First-principles data

compound, space group, case, method, result
AgGa3AsPSe2, P2, Pmm2-type ordering, OFR2, theoretical VBM–CBM gap 0.4 eV
NbNO2F6, C2/m, under 1 GPa pressure, rev-vdW-DF2, atomic volume 13 Å^3/atom
KCdCO3Cl, P-6m2, -, GGA-PBEsol, atomic volume 16 Å^3/atom
CTe2, Pbcn, under 0.5 GPa pressure, PBEsol0, theoretical Eg^dir 1.902 eV
Cs2CaMgAg2S4, C222, -, r²SCAN, strong optical absorption onset E_onset at 10 μm⁻¹ 3.626 eV; reflectance R at λ = 589 nm 14.56 %; index of refraction at 589 nm 2.234; extinction coefficient at 589 nm 0.000; index of refraction at 193 nm 1.591; extinction coefficient at 193 nm 1.279
Zr2Ti2BiSb, I4mm, -, SevenNet-0 (machine-learned potential), frequency of the lowest Γ-point optical mode (negative values denote imaginary frequencies) 67.79 1/cm
Zr2S3Se, -, two-dimensional crystal, HSE, conduction band minimum below the vacuum level 5.1 eV
TaMo3S2Se4Te2, P3m1, -, r2SCAN+D3(BJ), theoretical VBM–CBM gap 0.0 eV
LiIrPb2O6, R3, -, vdW-DF3-opt1, theoretical VBM–CBM gap 0.0 eV
InGaAl5N7, R3m, -, PET-OMAD-S (machine-learned potential), bulk elastic modulus 181 GPa
RhNiPt2Al4, Imm2, uniaxial strain ε = -1.6% along [010], r²SCAN, atomic volume 13 Å^3/atom
Y2RePt3Si4, P-4m2, (001) in-plane biaxial strain of +1.5%, HISS, atomic volume 17 Å^3/atom